Simulation summary

HSE06 predicts that Cr substituting for Al (Cr$_{\mathrm{Al}}$) in sapphire (Al$_2$O$_3$) (charge +1, spin 1, about C1 symmetry, nucleus: Cr with 6 O at 1.84 to 1.96 Å, part of the defect and with the most spin) (remark: transition-metal guests' couplings missed their lab check; the orbital term is left out, and may be large) has a ⁵³Cr isotropic HFCC a$_{iso}$ of 28.4 MHz and an axial part (A∥ − A$_{iso}$)/2 of the ⁵³Cr hyperfine tensor of 10.1 MHz.
DD-PBE0 on HSE06 geometries predicts that Cr substituting for Zn (Cr$_{\mathrm{Zn}}$) in wurtzite ZnO in P6$_3$mc, No. 186 (charge +1, spin 3/2, about Cs symmetry, nucleus: Cr with 4 O at 1.88 to 1.92 Å, part of the defect and with the most spin) (remark: transition-metal guests' couplings missed their lab check; the orbital term is left out, and may be large) has a ⁵³Cr isotropic HFCC a$_{iso}$ of 27.3 MHz and an axial part (A∥ − A$_{iso}$)/2 of the ⁵³Cr hyperfine tensor of 4.41 MHz.